Simulation summary

## Ca₄PtAgAu₂ (R-3m, rhombohedral)
r2SCAN results
resistivity × MFP, worst axis: 11.9 ×10⁻¹⁶ Ω m²

## FeTaSe₄ (P2/m, monoclinic)
r2SCAN+rVV10 results
resistivity × MFP, worst axis: 278 ×10⁻¹⁶ Ω m²

## NiPd₅Zn₄ (P4/mmm, tetragonal)
r2SCAN results
resistivity × MFP, worst axis: 15.4 ×10⁻¹⁶ Ω m²

## Fe4ZnAl (Cmcm)
r2SCAN results
resistivity × MFP, worst axis: 13.1 ×10⁻¹⁶ Ω m²
current spin polarisation P: 72 %

## CrNi8Ir2 (C2/m)
r2SCAN results
resistivity × MFP, worst axis: 14.1 ×10⁻¹⁶ Ω m²
current spin polarisation P: -9 %

## MnCr2Te6 (C2/m)
r2SCAN+rVV10 results
resistivity × MFP, worst axis: 40.5 ×10⁻¹⁶ Ω m²
current spin polarisation P: 17 %

## Ti₂VGa₃ (Immm, orthorhombic)
r2SCAN results
resistivity × MFP, worst axis: 31.8 ×10⁻¹⁶ Ω m²

## Mo3Ga8 (C2/m)
r2SCAN results
resistivity × MFP, worst axis: 283 ×10⁻¹⁶ Ω m²

## Ba₂Sn₈Bi (P-1, triclinic)
r2SCAN results
resistivity × MFP, worst axis: 38.7 ×10⁻¹⁶ Ω m²

## MnNi₂Al₅ (I4/mmm, tetragonal)
r2SCAN results
resistivity × MFP, worst axis: 18.2 ×10⁻¹⁶ Ω m²
current spin polarisation P: 49 %

## LiMn₂ZrSe₆ (P-3m1, trigonal)
r2SCAN+rVV10 results
resistivity × MFP, worst axis: 279 ×10⁻¹⁶ Ω m²
current spin polarisation P: 100 %

## Ti₄Au₃Sn₂ (C2/m, monoclinic)
r2SCAN results
resistivity × MFP, worst axis: 102 ×10⁻¹⁶ Ω m²

## Sc5ZrCo6 (Cmmm)
r2SCAN results
resistivity × MFP, worst axis: 17.0 ×10⁻¹⁶ Ω m²
current spin polarisation P: 44 %

## Sc₅AgAu₄ (P4/mmm, tetragonal)
r2SCAN results
resistivity × MFP, worst axis: 13.6 ×10⁻¹⁶ Ω m²

## Sc₃PtIn₂ (Cmmm, orthorhombic)
r2SCAN results
resistivity × MFP, worst axis: 25.9 ×10⁻¹⁶ Ω m²

## Rb₃Pu₂HfS₆ (C2/m, monoclinic)
r2SCAN+rVV10 results
resistivity × MFP, worst axis: 387 ×10⁻¹⁶ Ω m²
current spin polarisation P: 100 %

## Ba₂MgAg₄Al₃ (P-4m2, tetragonal)
r2SCAN results
resistivity × MFP, worst axis: 21.7 ×10⁻¹⁶ Ω m²

## BaAu11Ga (C2/m)
r2SCAN results
resistivity × MFP, worst axis: 24.0 ×10⁻¹⁶ Ω m²

## FeNi₁₄Rh (Amm2, orthorhombic)
r2SCAN results
resistivity × MFP, worst axis: 11.1 ×10⁻¹⁶ Ω m²
current spin polarisation P: 60 %

## CaLa₂Ni₆ (P6/mmm, hexagonal)
r2SCAN results
resistivity × MFP, worst axis: 28.2 ×10⁻¹⁶ Ω m²

## Ti₄InSbN₂ (P-6m2, hexagonal)
r2SCAN results
resistivity × MFP, worst axis: 35.1 ×10⁻¹⁶ Ω m²

## LaCuH₄ (P2₁/m, monoclinic)
r2SCAN results
resistivity × MFP, worst axis: 269 ×10⁻¹⁶ Ω m²

## YbRh₃B₂ (P6/mmm, hexagonal)
r2SCAN results
resistivity × MFP, worst axis: 31.3 ×10⁻¹⁶ Ω m²

## HfZn₅ (Cmmm, orthorhombic)
r2SCAN results
resistivity × MFP, worst axis: 13.6 ×10⁻¹⁶ Ω m²

## Sr₂PdAu₃As₄ (P-4m2, tetragonal)
r2SCAN results
resistivity × MFP, worst axis: 37.9 ×10⁻¹⁶ Ω m²

## Hf₂Nb₂Al₃ (P6/mmm, hexagonal)
r2SCAN results
resistivity × MFP, worst axis: 18.1 ×10⁻¹⁶ Ω m²

## Ni₇Pt₅ (P1, triclinic)
r2SCAN results
resistivity × MFP, worst axis: 12.9 ×10⁻¹⁶ Ω m²
current spin polarisation P: 45 %

## Al8Ge (I4/mmm)
r2SCAN results
resistivity × MFP, worst axis: 6.63 ×10⁻¹⁶ Ω m²

## Ta2NiB3 (Fmmm)
r2SCAN results
resistivity × MFP, worst axis: 28.9 ×10⁻¹⁶ Ω m²

## ScMgPd₂ (P4/mmm, tetragonal)
r2SCAN results
resistivity × MFP, worst axis: 11.1 ×10⁻¹⁶ Ω m²

## Ti3TaTe8 (R-3m)
r2SCAN+rVV10 results
resistivity × MFP, worst axis: 207 ×10⁻¹⁶ Ω m²

## U2Re2C3 (C2/m)
r2SCAN results
resistivity × MFP, worst axis: 65.5 ×10⁻¹⁶ Ω m²